First-principles data

Ag2NpO4 (space group C2/m) was studied in r2SCAN, where its hole mass (at 9° from a) equals 2.8 m_e, its hole mass (at 9° from the normal to the ab plane) equals 5.4 m_e and its hole mass (along b) equals 13 m_e.
Na2VCl6 (space group P21/c) was studied in r2SCAN+U, where its hole mass (at 4° from a) equals 4.3 m_e, its hole mass (along b) equals 8.9 m_e and its hole mass (at 4° from the normal to the ab plane) equals 27 m_e.
C11H12O5S (space group P-1) was studied in r2SCAN+rVV10, where its hole mass (at 14° from a) equals 17 m_e.
wurtzite MgTe was studied in r2SCAN+rVV10, where its hole mass (in the ab plane) equals 1.6 m_e and its hole mass (along c) equals 1.2 m_e.